| Formula | Symmetry | System | Functional | Remark | Total-energy difference E − E_Cm [meV per atom] |
|---|---|---|---|---|---|
| CuZr | Pm-3m | - | DFT-PBE | doubtful: it includes the strain energy of another functional's geometry | 24.71 |
| 2H-carborundum | P6_3mc | starting from the wurtzite structure | DFT (r2SCAN) | - | -709.1 |
| ordered Si0.5Sn0.5 | F-43m | - | DFT-PBE | - | 20.25 |
| ordered Sn0.5Ge0.5 | P6_3/mmc | - | SCAN | doubtful: it includes the strain energy of another functional's geometry | 169.1 |
| ZnSiO3 (zinc metasilicate) | Pnma | - | DFT-PBE | doubtful: it includes the strain energy of another functional's geometry | -48.05 |
| MgZn2O3 | Imm2 | - | DFT (LDA) | doubtful: it includes the strain energy of another functional's geometry | -0.84 |
| NaLaZr2O6 | Fm-3m | - | DFT-PBEsol | - | 108.0 |
| ordered Mg0.5Zn0.5O | P3m1 | - | SevenNet-l3i5 (machine-learned potential) | - | -3.32 |
| CuAu-ordered Ga0.5Al0.5N | - | - | optB88-vdW | doubtful: it includes the strain energy of another functional's geometry | 5.83 |
| Ta2O5 | I4/mmm | - | rSCAN | doubtful: it includes the strain energy of another functional's geometry | 112.9 |
| ilmenite-type ZnSnO3 | R-3 | - | DFT-PBEsol | doubtful: it includes the strain energy of another functional's geometry | -155.2 |
| PbSnS2 | Pmc21 | - | DFT (LDA) | doubtful: it includes the strain energy of another functional's geometry | -10.64 |
| Pb2ZrHfO6 | R3m | - | RPBE | doubtful: it includes the strain energy of another functional's geometry | 0.98 |
| ordered CdSe0.25Te0.75 | R3m | - | TPSS | doubtful: it includes the strain energy of another functional's geometry | 0.08 |
| ordered In0.5Al0.5Sb | P-4m2 | - | PET-OMAD-S+D3(BJ) (machine-learned potential) | - | -3.22 |
| ordered Ga0.5Al0.5Sb | P-4m2 | - | vdW-DF-cx | doubtful: it includes the strain energy of another functional's geometry | -6.93 |